Calculated properties

According to r²SCAN, the Ar_i defect in B-Nb2O5 has a net atomic charge of Ar from Bader analysis, defect charge state +4 of 0.01 e and a net atomic charge of Ar from Bader analysis, defect charge state 0 of -0.01 e.